PBEsol predicts that the (100) surface plane of PdAgO2 [C2/m] (slab thickness = 17.2 Å) has an E_vac − E_VBM of 4.37 eV.
r2SCAN-L gives a sheet of TiSn3S3Se5 [Pm] (2 monolayers) (remark: doubtful) an E_vac − E_VBM of 6.21 eV.
r2SCAN-L predicts that the (11-20) surface plane of Na4AgI5 [R-3m] (slab thickness = 4.5 Å) has an E_vac − E_VBM of 5.52 eV.
PBEsol predicts that the (100) surface plane of ordered In0.5Ga0.5P0.5Sb0.5 [Pmm2] (slab thickness = 10.5 Å) has an E_vac − E_VBM of 4.46 eV.
revTPSS gives the (100) surface plane of MgPb4S4Se [Imm2] (slab thickness = 8.1 Å) an E_vac − E_VBM of 4.53 eV.
HISS gives a (11-20) film of ordered Ga0.75Al0.25P0.25Sb0.75 (thickness t ≈ 8 Å (ordered-cell indices), As substitution at the outermost Sb sites) an E_vac − E_VBM of 5.70 eV.
r2SCAN predicts that the (11-20) surface plane of RbLi2AcBi2 [P-3m1] (slab thickness = 7.3 Å) has an E_vac − E_VBM of 3.49 eV.
mBEEF gives the (001) surface of KLiCu2Cl4 [I222] (12.0 Å film) (remark: doubtful: the result may owe much to the strain of another method's geometry) an E_vac − E_VBM of 5.60 eV.
LDA predicts that the (010) surface plane of Rb2HOBr [P21/m] (slab thickness = 6.6 Å) has an E_vac − E_VBM of 4.63 eV.
HISS+SOC gives the (100) surface plane of Cd3S2Te [Imm2] (slab thickness = 6.4 Å) an E_vac − E_VBM of 6.39 eV.
MGGAC predicts that a sheet of PbFAt [P4/nmm] (1 monolayer) has an E_vac − E_VBM of 6.50 eV.
rVV10 gives a sheet of CoI3 [C2/m] (2 monolayers) an E_vac − E_VBM of 5.55 eV.